A surface Co atom (bonded to 9 Co, and to Cl of the adsorbate; 0.1 Å above the adsorbate-free surface's top heavy atom; one of 4 alike) beside intact adsorbed TaCl5 on bare Co(0001) slab (coverage 1.19 × 10¹⁴ cm⁻²) was studied in r2SCAN ΔSCF on r2SCAN+rVV10 geometries (remark: its lab check passed, but had no case like this; its calibration, in a metal, may not carry over; about the mean of a spin-split line), where its core-level Co 2p3/2 binding energy (from the Fermi level, calibrated to one measured line) equals 778.23 eV.